## dimerized Ge(100)-(2×1) surface saturated with one H atom per dimer atom, AsH3 adsorbed, 1.28 nm² surface unit cell
transition-state theory on HSE06-D3(BJ)//r²SCAN+rVV10 results
remark: not checked against measurements
log10 k_des (k_des in s⁻¹) for desorption of the intact molecule at 150 °C: 11.4
log10 k_des (k_des in s⁻¹) for desorption of the intact molecule at 250 °C: 12.0
log10 k_des (k_des in s⁻¹) for desorption of the intact molecule at 350 °C: 12.4
log10 k_des (k_des in s⁻¹) for desorption of the intact molecule at 450 °C: 12.6

## clean β-Mo2N-type tetragonal W2N(001), reaction Hf(NMe2)4 → C8H23HfN4* + H* (by C-H scission, on the surface's metal atoms; Hf(NMe2)4 = tetrakis(dimethylamido)hafnium), 1.46 nm² supercell, gas pressure 10 Pa
transition-state theory on r²SCAN+rVV10 results
remark: this method missed its lab check on sticking probabilities; the slab has a lower form
Arrhenius Ea of the reaction from the adsorbed state at 250 °C: 0.40 eV
log10(A / s⁻¹) for the reaction from the adsorbed state at 250 °C: 13.3
log10 of the forward rate constant from the adsorbed state (s⁻¹) at 250 °C: 9.4
log10 of the reaction probability per impingement at T = 250 °C: 0.0

## bare (110) face of molybdenum, reaction MoO2Cl2 → MoO2Cl* + Cl* at a full inhibitor layer of benzenethiol (bound by PhSH → C6H5S* + ½ H2; 2.0 per nm²), less one molecule per cell,, 1.54 nm² surface unit cell
r²SCAN+rVV10 results
remark: not checked against measurements
adsorbed-product state energy with respect to the isolated reactants: -5.59 eV

## a-MoO3 with 4.1 OH/nm² (Mo native oxide model), bis(cyclopentadienyl)ruthenium adsorbed, 1.46 nm² surface unit cell
rev-vdW-DF2//r²SCAN+rVV10 results
remark: not checked against measurements; a structure isn't fully relaxed; an electron probably moves on adsorption; one patch of a glass that a learned potential made; the adsorbed molecule is an ion
adsorption energy of the intact molecule, negative when bound: -0.86 eV

## Si0.5Ge0.5(100) with Si-OH and Ge-H on every dimer, zigzagging between the two sides of the row, reaction O-H* + MoF6 → O-MoF5* + HF, 1.22 nm² surface unit cell
optB88-vdW//r²SCAN+rVV10 results
remark: r2SCAN+rVV10 missed its lab check on barriers; one random arrangement of the alloy
apparent barrier (transition state vs. separated reactants): -0.48 eV

## clean TiN (100) facet, reaction [C6H5N]H* + Mn(iPr-amd)2 → [C6H5N]Mn(iPr-amd)* + HiPr-amd (Mn(iPr-amd)2 = bis(N,N'-diisopropylacetamidinato)manganese) at a full inhibitor layer of aniline (bound by aniline → C6H6N* + ½ H2; 4.5 per nm²), 1.78 nm² supercell, gas pressure 10 Pa
transition-state theory on optB88-vdW//r²SCAN+rVV10 results
remark: not checked against measurements; a structure isn't fully relaxed; from a constrained structure, not a true saddle; the final products' energy is unknown; with estimated vibrations
log10(r_net / s⁻¹) per site at 150 °C, competing reactions neglected: -56.8
log10(r_net / s⁻¹) per site at 250 °C, competing reactions neglected: -46.9
log10(r_net / s⁻¹) per site at 350 °C, competing reactions neglected: -40.1

## α-cristobalite SiO2(101) slab terminated by single silanols at a coverage of 4.9 nm⁻², reaction O-[C3H9Si]* + MoCl5 → O-MoCl4* + [C3H9Si]Cl at a full inhibitor layer of (dimethylamino)trimethylsilane (bound by SiMe3(NMe2) + H* → SiC3H9* + C2H7N; 2.5 per nm²), less one molecule per cell,, 1.63 nm² surface unit cell
rev-vdW-DF2//r²SCAN+rVV10 results
remark: not checked against measurements
adsorbed-product state energy with respect to the isolated reactants: 0.12 eV
E(separated products) − E(separated reactants): -0.15 eV

## model of the native oxide film on cobalt, wurtzite CoO(0001) with bridging OH at a surface density of 5.7 nm⁻², reaction O-H* + MoO2Cl2 → O-MoO2Cl* + HCl at a full inhibitor layer of butylphosphonic acid (bound by BuPO3H2 → PC4H10O3* + H*; 2.8 per nm²), 1.40 nm² supercell, gas pressure 10 Pa
transition-state theory on r²SCAN+rVV10 results
remark: not checked against measurements; an unconfirmed saddle; its electronic state is in doubt; other bonds change too; with estimated vibrations
log10 of the reverse rate constant in s⁻¹ at 400 °C: 10.5

## clean NiAl (110) facet, reaction Hf(NEtMe)4 → Hf(NEtMe)3* + NEtMe* (Hf(NEtMe)4 = tetrakis(ethylmethylamido)hafnium), 0.92 nm² surface unit cell
rev-vdW-DF2//r²SCAN+rVV10 results
remark: not checked against measurements
adsorbed-product state energy with respect to the isolated reactants: -1.57 eV

## AlN(0001), with NH2 on three in four of the top Al atoms and NH3 on the rest, carrying the product of Mo(cht)(CO)3 → Mo(cht)(CO)2* + CO, reaction Mo(cht)(CO)2* + H2 → MoH(CO)2(cht·H)* (and then MoC9H10O2 leaves to the gas), 1.00 nm² supercell, gas pressure 10 Pa
transition-state theory on ωB97M-V//r²SCAN+rVV10 results
remark: not checked against measurements; the polar slab has an unscreened field
log10 of the forward rate constant from the adsorbed state (s⁻¹) at 250 °C: -6.4

## amorphous Al2O3 with 7.2×10¹⁴ OH/cm², reaction WOCl4 → WOCl3* + Cl* at a full inhibitor layer of aniline (bound by aniline + OH* → C6H6N* + H2O; 4.5 per nm²), less one molecule per cell,, 1.11 nm² surface unit cell
optB88-vdW//r²SCAN+rVV10 results
remark: not checked against measurements; from a constrained structure, not a true saddle; one patch of a glass that a learned potential made; the slab has a lower form
apparent barrier (transition state vs. separated reactants): 1.21 eV
activation barrier from the adsorbed state: 2.12 eV
ΔETS = ETS(with inhibitor) − ETS(without inhibitor), best site on each surface: 2.23 eV

## chlorinated monoclinic HfO2(-111), with 2.3 terminal Cl and 6.9 bridging Cl per nm², reaction Cl* + RuO4 → RuO4Cl* (bound by one of its O in the place of that Cl), 1.31 nm² cell
ωB97M-V//r²SCAN+rVV10 results
remark: not checked against measurements; includes the strain of a crowded layer; its electronic state is in doubt
adsorbed-product state energy with respect to the isolated reactants: 0.83 eV

## bare (110) face of tungsten, reaction C3H4F3S* → C3H3F3 + SH* at a full inhibitor layer of CF3C2H4SH (bound by CF3C2H4SH → C3H4SF3* + ½ H2; 6.1 per nm²), 1.48 nm² surface unit cell
optB88-vdW//r²SCAN+rVV10 results
remark: r2SCAN+rVV10 missed its lab check on layers' densities and losses; a lower path may exist; from a constrained structure, not a true saddle; the products lie above the transition state; the saddle may be that of another motion
energy barrier: 1.21 eV

## bare (0001) face of ruthenium, reaction [C4H9S]* + CCTBA → [C4H9S]Co2(CO)5(C6H10)* + CO (CCTBA = dicobalt hexacarbonyl tert-butylacetylene) at a full inhibitor layer of butanethiol (bound by BuSH → C4H9S* + ½ H2; 5.7 per nm²), 1.57 nm² surface unit cell
optB88-vdW//r²SCAN+rVV10 results
remark: not checked against measurements; from a constrained structure, not a true saddle
apparent barrier (transition state vs. separated reactants): 6.55 eV
activation barrier from the adsorbed state: 7.47 eV

## GaN(0001), with OH on three in four of the top Ga atoms and H2O on the rest, reaction O-H* + Ru(tmm)(CO)3 → O-Ru(CO)3(tmm·H)* (Ru(tmm)(CO)3 = tricarbonyl(trimethylenemethane)ruthenium), 1.05 nm² cell, gas at 10 Pa
transition-state theory on rev-vdW-DF2//r²SCAN+rVV10 results
remark: this method missed its lab check on sticking probabilities; other bonds change too; the polar slab has an unscreened field; the slab has a lower form; with estimated vibrations
Arrhenius Ea of the reaction from the adsorbed state at 250 °C: 1.27 eV
log10 of the forward rate constant from the adsorbed state (s⁻¹) at 250 °C: -0.2
base-10 logarithm of the per-site forward rate in s⁻¹ at 250 °C, assuming no reverse reaction: -10.1

## Cu2O(100) with 5.6 bridging OH per nm² (a model of copper's native oxide), carrying the product of O-H* + Ru(EtCp)(NC4H4) → O-Ru(EtCp)* + pyrrole, reaction Ru(EtCp)* + H2 → RuH(EtCp)* + H* (with that H on an atom that held the fragment), 1.43 nm² cell
r²SCAN+rVV10 results
remark: the precursor's own reaction is doubtful
final-state (FS) bond length of the new H–O bond: 0.97 Å
final-state (FS) bond length of the new Ru–H bond: 1.68 Å